Computed values

Compound & Space group & Case & measured & Functional & Remark & Result \\
\hline
Sr$_2$SiCN$_4$ & #12 & antimony-for-silicon substitution, substitution level 1/4 & - & MS2 & - & net spin magnetic moment per cell 1 μB; largest on-site spin moment 0.209 μB \\
FeSeO & #14 & - & - & OFR2 & doubtful: it includes the strain energy of another functional's geometry & formation energy from the elements -0.63 eV per atom \\
monoclinic TaTe$_2$ & #12 & - & - & MACE-MPA-0 (machine-learned potential) & doubtful: it includes the strain energy of another functional's geometry & formation energy from the elements -0.40 eV per atom \\
TiPd2Sn & - & (110) film, about 9 Å thick, with Ni for the outermost Pd & - & GGA-PBEsol & - & electron work function 4.37 eV \\
AgCuIn$_4$ & #69 & neutral interstitial silver, 24-site supercell & - & r²SCAN & - & largest displacement of a host atom 3.664 angstrom \\
Ga2Se3 & C2/m & sheet, 2 layers & bulk Ga2Se3 (α, sphalerite, F-43m): smallest direct gap = 2.1 eV & r²SCAN & - & calculated lowest direct band-gap energy E$_{dir}$ 1.672 eV \\
Mo$_2$Cr & #164 & (0001) slab, 5.3 Å thin film & - & SOGGA & - & calculated band gap 0.00 eV \\
BaCaZn & #123 & (110) slab, 5.5 Å thin film & - & r²SCAN & - & electron work function 2.56 eV \\
Rb$_2$Cd$_2$SSe$_2$ & #12 & - & - & HSE & - & calculated largest spacing between adjacent energy levels near the Fermi level 2.265 eV; calculated E$_{LUMO}$ − E$_{HOMO}$ 2.265 eV \\
MnCo$_4$Pd & #10 & - & - & GGA-PBEsol & - & formation energy from the elements 0.10 eV per atom \\
zinc-blende InP & #216 & iridium-for-indium substitution, substitution level 1/16 & - & HSE & doubtful & net spin magnetic moment per cell 2 μB \\
CsF$_2$ & #139 & - & - & DFT-LDA & - & V/N 19.0 Å^3/atom \\
Mg$_5$GaSn & #123 & - & - & HSE & doubtful & electronic DOS in a window of about ±0.4 eV centered on the Fermi energy 0.232 states/eV per atom \\
Ca$_3$Pt$_7$Zn$_2$ & #12 & aluminum-for-zinc substitution, substitution level 1/6 & - & GGA-PBEsol & - & substitution energy E$_{sub}$ -0.97 eV \\
W$_2$B$_3$ & #44 & (100) slab, 6.1 Å thin film & - & N12 & - & electronic DOS in a window of about ±0.2 eV centered on the Fermi energy 0.307 states/eV per atom \\
PdSn$_5$ & #69 & gold-for-palladium substitution, substitution level 1/4 & - & HSE & - & electronic DOS in a window of about ±0.4 eV centered on the Fermi energy 0.393 states/eV per atom \\
Mo$_{10}$B$_5$C & #67 & pair in the middle configuration & - & PET-OMat-S (machine-learned potential) & doubtful: the cell, or its vacuum, may be too small for this result & pair interaction energy E$_{int}$ (negative values indicate attraction) 0.112 eV \\
PdNiSn$_4$ & #14 & (010) slab, 10.4 Å thin film & - & HSE & doubtful: it includes the strain energy of another functional's geometry & surface energy per unit area 0.68 J/m2 \\
Sc$_3$ZnGa$_2$ & #123 & silicon-for-gallium substitution, substitution level 1/8 & - & GGA-PBEsol & - & electronic DOS in a window of about ±0.4 eV centered on the Fermi energy 0.566 states/eV per atom \\
CaScSe2 & R-3m & - & - & r2SCAN+SOC & - & electronic DOS in a window of about ±0.2 eV centered on the Fermi energy 0.487 states/eV per atom; avg. Fermi velocity v$_F$ 4.632 10⁵ m/s \\
Pt$_2$AgSe$_3$ & #164 & - & - & PET-OMat-S+D3(BJ) (machine-learned potential) & - & formation energy from the elements -0.28 eV per atom \\
FeRu3P4 & C2 & - & - & HSE & - & V/N 13.1 Å^3/atom \\
PdAg3 & - & (100) film, about 12 Å thick ({0001} on the underlying hexagonal axes) & - & HSE & - & calculated band gap 0.00 eV \\
B2 ThSe & - & (110) slab, 5.1 Å thin film & - & TASK & doubtful & electronic DOS in a window of about ±0.2 eV centered on the Fermi energy 0.471 states/eV per atom \\